Calculated properties

DFT-r2SCAN gives interstitial zinc diffusion in trimolybdenum silicide (Mo3Si) (Pm-3n) a QTAIM charge of Zn in the ground-state configuration of -0.77 e, a magnetic moment of Zn in the lowest-energy state of 0 Bohr magnetons, a relaxation volume Ω_rel of the lowest-energy state of 19.4 Å^3, a shortest Zn–Si interatomic distance in the most stable configuration of 2.08 Å and a shortest Zn–Mo interatomic distance in the most stable configuration of 2.43 Å.